DFT results

Q: What does optB88-vdW//r2SCAN+rVV10 give for the reaction O-H* + Ru(tmm)(CO)3 → O-Ru(CO)3(tmm·H)* (Ru(tmm)(CO)3 = tricarbonyl(trimethylenemethane)ruthenium) at a full inhibitor layer of butylphosphonic acid (bound by BuPO3H2 + OH* → PC4H10O3* + H2O; 3.8 per nm²), less one molecule per cell, on disordered RuO2 layer on Ru(0001), with 3.8 OH per nm² (a model of ruthenium's native oxide) (1.57 nm² cell) (remark: not checked against measurements; a surface atom is drawn up, over an unknown barrier; from a constrained structure, not a true saddle; its electronic state is in doubt; one patch of a glass that a learned potential made; the reference layer relaxed to a lower form)?
A: The transition-state energy relative to the separated reactants is 2.63 eV, the barrier height measured from the adsorbed state is 3.41 eV and the ΔETS, inhibited minus uninhibited surface, each at its best site is 2.82 eV.

Q: What does rev-vdW-DF2//r2SCAN+rVV10 give for the reaction Hf(MeCp)2Me2 → C14H19Hf* + H* (by C-H scission; Hf(MeCp)2Me2 = dimethylbis(methylcyclopentadienyl)hafnium) at a full inhibitor layer of bis(dimethylamino)dimethylsilane (bound by SiMe2(NMe2)2 → SiC4H12N* + C2H6N*; 1.3 per nm²), less one molecule per cell, on bare W(110) surface (1.48 nm² cell) (remark: not checked against measurements; a higher saddle may lie on the way)?
A: The transition-state energy relative to the separated reactants is -1.27 eV, the barrier height measured from the adsorbed state is 0.24 eV and the ΔETS, inhibited minus uninhibited surface, each at its best site is 0.80 eV.

Q: What does rev-vdW-DF2//r2SCAN+rVV10 give for the reaction Ru(tmm)(CO)3 → Ru(tmm)(CO)2* + CO* (Ru(tmm)(CO)3 = tricarbonyl(trimethylenemethane)ruthenium) at a full inhibitor layer of 1-hexene (bound by BuCHCH2 → C6H11* + ½ H2; 2.7 per nm²), less one molecule per cell, on bare Cu(111) surface (1.48 nm² cell) (remark: not checked against measurements; an unconfirmed saddle; the inhibitors move aside, over an unknown barrier)?
A: The transition-state energy relative to the separated reactants is 0.00 eV, the barrier height measured from the adsorbed state is 0.46 eV and the ΔETS, inhibited minus uninhibited surface, each at its best site is 0.05 eV.

Task: estimate the ωB97M-V//r2SCAN+rVV10 result for the reaction O-H* + Ir(MeCp)(chd) → O-Ir(chd)* + MeCpH (Ir(MeCp)(chd) = (1,3-cyclohexadiene)(methylcyclopentadienyl)iridium) at a full inhibitor layer of (dimethylamino)trimethylsilane (bound by SiMe3(NMe2) + H* → SiC3H9* + C2H7N; 2.8 per nm²), less one molecule per cell, on a-SiO2 (4.1 OH/nm²) (1.45 nm² cell) (remark: not checked against measurements; one patch of a glass that a learned potential made; the slab has a lower form).
Answer: transition-state energy relative to the separated reactants 1.48 eV, barrier height measured from the adsorbed state 2.29 eV, ΔETS, inhibited minus uninhibited surface, each at its best site 0.48 eV, energy change of reaction from isolated reactants to adsorbed products 0.66 eV and energy of the separated products relative to the separated reactants 1.35 eV

Q: What does rev-vdW-DF2//r2SCAN+rVV10 give for the reaction Mo(CO)6 → Mo(CO)5* + CO* at a full inhibitor layer of benzenethiol (bound by PhSH → C6H5S* + ½ H2; 2.8 per nm²), less one molecule per cell, on TiN (100), bare (1.78 nm² cell) (remark: not checked against measurements; the inhibitors move aside, over an unknown barrier)?
A: The transition-state energy relative to the separated reactants is 0.23 eV, the ΔETS, inhibited minus uninhibited surface, each at its best site is 0.81 eV and the energy change of reaction from isolated reactants to adsorbed products is -0.68 eV.

Task: estimate the rev-vdW-DF2//r2SCAN+rVV10 result for the reaction [C4H9S]* + Ru(tmm)(CO)3 → [C4H9S]Ru(tmm)(CO)2* + CO (Ru(tmm)(CO)3 = tricarbonyl(trimethylenemethane)ruthenium) at a full inhibitor layer of butanethiol (bound by BuSH → C4H9S* + H*; 0.8 per nm²) on bare amorphous HfO2 (1.19 nm² cell) (remark: not checked against measurements; an unconfirmed saddle; one patch of a glass that a learned potential made).
Answer: transition-state energy relative to the separated reactants 0.76 eV and barrier height measured from the adsorbed state 1.68 eV

Q: What does optB88-vdW//r2SCAN+rVV10 give for the reaction MoCl5 → MoCl4* + Cl* at a full inhibitor layer of pyridine (bound by pyridine → C5H4N* + ½ H2; 4.2 per nm²), less one molecule per cell, on bare Pt(111) surface (1.67 nm² cell) (remark: not checked against measurements; an unconfirmed saddle; the inhibitors move aside, over an unknown barrier)?
A: The transition-state energy relative to the separated reactants is -1.73 eV, the barrier height measured from the adsorbed state is 0.03 eV and the ΔETS, inhibited minus uninhibited surface, each at its best site is 0.61 eV.

Task: estimate the r2SCAN+rVV10 result for the reaction [C4H9S]* + CoCp2 → C5H5* + [C4H9S]Co(C5H5) (CoCp2 = bis(cyclopentadienyl)cobalt) at a full inhibitor layer of butanethiol (bound by BuSH → C4H9S* + ½ H2; 5.7 per nm²), less one molecule per cell, on bare Ru(0001) surface (1.57 nm² cell) (remark: not checked against measurements; from a constrained structure, not a true saddle; the true top may be higher).
Answer: transition-state energy relative to the separated reactants 1.39 eV and barrier height measured from the adsorbed state 1.93 eV

Task: estimate the rev-vdW-DF2//r2SCAN+rVV10 result for the reaction MoOCl4* + H2 → MoHCl4(OH)* on amorphous MoO3 with 4.1 OH per nm² (a model of molybdenum's native oxide), carrying the product of O-H* + MoCl5 → O-MoCl4* + HCl (with that O pulled off the surface) (1.46 nm² cell) (remark: not checked against measurements; from a constrained structure, not a true saddle; one patch of a glass that a learned potential made; the precursor's own reaction is doubtful).
Answer: transition-state energy relative to the separated reactants 2.09 eV